formula & space group & case & method & calculated bandgap energy [eV] \\
\hline
Ni5 Ti1 & Cmmm, no. 65 & - & r2SCAN+SOC & 0.00 \\
N4 Ti1 V1 Zr2 & P3m1, no. 156 & on the lattice of Zr2TiNbN4 & HISS & 0.00 \\
Hf2 Pt1 S5 Se1 & P3m1, no. 156 & +2% uniaxial strain along [1-100] & TASK & 1.32 \\
Al1 Si1 Ta4 & I422, no. 97 & - & r2SCAN & 0.00 \\